DFT results

According to PBEsol, a single adatom of Ag at a step of type A (square microfacet) on Pd(111) has a first-neighbour Pd distance at the step foot of 2.70 Å, a net Bader charge at the bottom of the step of 0.15 e and a size of the Hirshfeld local spin moment at the step foot of 0.00 μB.